[rigid-ion Morse (force field)] ordered Mg0.5Zn0.5O (space group P-4m2), under biaxial strain of -4.5% in the (001) plane, other dimensions fixed: strain-induced change in total energy = 47.52 meV atom⁻¹, mean in-plane stress σ_∥ (positive = tensile) = -15.84 GPa
[BLYP] HfSiC2 (space group Pmc21), -2.4% biaxial strain in the (001) plane: strain-induced change in total energy = 12.37 meV atom⁻¹, mean in-plane stress σ_∥ (positive = tensile) = -6.217 GPa
[PBEsol] Rb2LiAlF6 (space group P-3m1), (11-20) biaxial strain, ε = -3%: strain-induced change in total energy = 5.946 meV atom⁻¹, mean in-plane stress σ_∥ (positive = tensile) = -2.298 GPa
[r2SCAN+D3(BJ)+SOC] BaCa4Cd (space group P4/mmm), (001) biaxial strain, ε = +3% (remark: doubtful): strain-induced change in total energy = 5.357 meV atom⁻¹